[SevenNet-0 (machine-learned potential)] L12 Co3Ti [Pm-3m] (remark: without LO-TO splitting): highest-frequency Γ mode without LO–TO splitting = 246 cm⁻¹
[MACE-MPA-0 (machine-learned potential)] TiSnPb2O6 [Pmm2] (remark: without LO-TO splitting): highest-frequency Γ mode without LO–TO splitting = 680 cm⁻¹
[DFT-PBEsol] Cs2LiGaH4F2 [C2/m], +1% uniaxial strain along [001] (remark: without LO-TO splitting): highest-frequency Γ mode without LO–TO splitting = 1488 cm⁻¹
[PET-OMat-S (machine-learned potential)] MoWCrC2 [R3m] (remark: without LO-TO splitting): highest-frequency Γ mode without LO–TO splitting = 620 cm⁻¹
[PET-MAD-S 1.6 (machine-learned potential)] AlGaAsSb [P3m1], uniaxial strain ∥ [1-100]: +3.6%, transverse dimensions constant (remark: without LO-TO splitting): highest-frequency Γ mode without LO–TO splitting = 344 cm⁻¹
[MACE-MPA-0 (machine-learned potential)] SnIn2Cu2Sb [P-4m2] (remark: without LO-TO splitting): highest-frequency Γ mode without LO–TO splitting = 119 cm⁻¹
[PET-OMat-S (machine-learned potential)] NbAg3S2Te2 [Cmm2] (remark: without LO-TO splitting): highest-frequency Γ mode without LO–TO splitting = 382 cm⁻¹
[PET-OMat-S (machine-learned potential)] SnIn2Au3 [C2/m] (remark: without LO-TO splitting): highest-frequency Γ mode without LO–TO splitting = 147 cm⁻¹
[DFT-PBEsol] Hf3Si3N8 [P-6] (remark: without LO-TO splitting): highest-frequency Γ mode without LO–TO splitting = 966 cm⁻¹
[DFT (LDA)] WMoTe4 [P-6m2] (remark: without LO-TO splitting): highest-frequency Γ mode without LO–TO splitting = 295 cm⁻¹
[rigid-ion Morse (force field)] Sc2SnSiO7 [Cm] (remark: doubtful: it relaxed to a cell whose proportions differ from the given one's by over 8%; without LO-TO splitting): highest-frequency Γ mode without LO–TO splitting = 953 cm⁻¹
[CHGNet 0.3.0 (machine-learned potential)] AlSc4N5 [I4/mmm], 7.5 GPa (remark: without LO-TO splitting): highest-frequency Γ mode without LO–TO splitting = 687 cm⁻¹
[DFT-PBEsol] BaB6 [Pm-3m] (remark: without LO-TO splitting): highest-frequency Γ mode without LO–TO splitting = 1137 cm⁻¹
[DFT-PBEsol] Li2HOI [Pnma] (remark: without LO-TO splitting): highest-frequency Γ mode without LO–TO splitting = 3504 cm⁻¹
[PET-OMat-S (machine-learned potential)] Ru2P [Fm-3m] (remark: without LO-TO splitting): highest-frequency Γ mode without LO–TO splitting = 353 cm⁻¹
[SevenNet-0 (machine-learned potential)] NbReS4, sheet (remark: without LO-TO splitting): highest-frequency Γ mode without LO–TO splitting = 385 cm⁻¹